Ir2NiCu2Al5 [Cm], on the lattice of Co2NiCu2Al5 by r2SCAN meta-GGA => average DOS within approximately ±0.2 eV of the Fermi level 0.329 states/eV per atom
HfV₃In₂C₂ [P3m1] by DFT (PBEsol) => average DOS within approximately ±0.2 eV of the Fermi level 0.646 states/eV per atom
PdPt [Amm2], lattice fixed to that of NiPt by r2SCAN meta-GGA => average DOS within approximately ±0.2 eV of the Fermi level 1.676 states/eV per atom
TaPt₅ [P-62m], lattice fixed to that of TaAu₅ by vdW-DF-cx => average DOS within approximately ±0.2 eV of the Fermi level 0.916 states/eV per atom
Cr₅Ir [P4/mmm], (001) plane strained biaxially by -3% by AM05 => average DOS within approximately ±0.2 eV of the Fermi level 1.061 states/eV per atom, largest single-site spin moment (m_max) 0.001 μ_B
FeRu₄In₅ [P4/mmm], under 10 GPa pressure by PBEsol+SOC => average DOS within approximately ±0.2 eV of the Fermi level 1.087 states/eV per atom, largest single-site spin moment (m_max) 1.935 μ_B, maximum magnitude of the site-projected orbital moment 0.110 μ_B
Cu₂Pd₂In₃Sn [Pmm2] by r2SCAN meta-GGA => average DOS within approximately ±0.2 eV of the Fermi level 0.345 states/eV per atom
Co4Pd4Ni [I4/mmm] by mBEEF => average DOS within approximately ±0.2 eV of the Fermi level 0.770 states/eV per atom, spin polarization P close to the Fermi level -66.67 %, largest single-site spin moment (m_max) 2.046 μ_B
PdWS₂Se₂ [C2/m] by rVV10 => average DOS within approximately ±0.2 eV of the Fermi level 0.595 states/eV per atom
Cd₃SnZnSe₅ [R3m] by r2SCAN meta-GGA => average DOS within approximately ±0.2 eV of the Fermi level 0.122 states/eV per atom
Rb₂CuNiCl₆ [P-3m1] by DFT (PBEsol) => average DOS within approximately ±0.2 eV of the Fermi level 0.419 states/eV per atom, spin polarization P close to the Fermi level 87.63 %, largest single-site spin moment (m_max) 1.286 μ_B
PtNi₂Ge₄ [R-3m], (0001) plane strained biaxially by -1.2% by HSE06 hybrid DFT => average DOS within approximately ±0.2 eV of the Fermi level 0.254 states/eV per atom, strain energy per atom 4.073 meV per atom, average in-plane stress (tensile positive) -3.639 GPa
Hf2Pt6B [Fm-3m], on the lattice of Ti2Pt6B by r2SCAN meta-GGA => average DOS within approximately ±0.2 eV of the Fermi level 0.969 states/eV per atom
BaZnCd₆ [P4/mmm] by HSE06 hybrid DFT => average DOS within approximately ±0.2 eV of the Fermi level 0.433 states/eV per atom
TiCoPtAl [Pmma] by rSCAN => average DOS within approximately ±0.2 eV of the Fermi level 0.609 states/eV per atom
YB6 [Pm-3m], +2% biaxial strain in the (110) plane by HSE06 hybrid DFT => average DOS within approximately ±0.2 eV of the Fermi level 0.108 states/eV per atom
Ag₄Mg₅Tl [P4/mmm], (001) plane strained biaxially by +1.5% by DFT-LDA => average DOS within approximately ±0.2 eV of the Fermi level 0.295 states/eV per atom
GeSi6C [Amm2], -0.75% uniaxial strain along [001] by optB88-vdW => average DOS within approximately ±0.2 eV of the Fermi level 0.081 states/eV per atom
Mn4Co3Ni [I4/mmm] by HSE06 hybrid DFT => average DOS within approximately ±0.2 eV of the Fermi level 0.589 states/eV per atom, spin polarization P close to the Fermi level -62.67 %, largest single-site spin moment (m_max) 3.580 μ_B
MnPdN₂ [I-42d], -3.6% strain applied along the [100] axis by r2SCAN meta-GGA => average DOS within approximately ±0.2 eV of the Fermi level 0.720 states/eV per atom, strain energy per atom 2.640 meV per atom, tension-positive uniaxial stress -3.059 GPa
ScAgNiGa [P-6m2] by revTPSS => average DOS within approximately ±0.2 eV of the Fermi level 0.521 states/eV per atom
Nb₃Ru₂Mo₄ [P-3m1] by r²SCAN-L (remark: doubtful) => average DOS within approximately ±0.2 eV of the Fermi level 1.024 states/eV per atom
Co₂AlSi₂ [P-3m1], -3% biaxial strain parallel to (0001), zero out-of-plane strain by WC => average DOS within approximately ±0.2 eV of the Fermi level 0.260 states/eV per atom
LiNbPt2 [P4/mmm], +2% biaxial strain in the (001) plane by DFT (PBEsol) => average DOS within approximately ±0.2 eV of the Fermi level 0.602 states/eV per atom, average Fermi velocity 5.382 10⁵ m/s, strain energy per atom 7.929 meV per atom, average in-plane stress (tensile positive) 4.081 GPa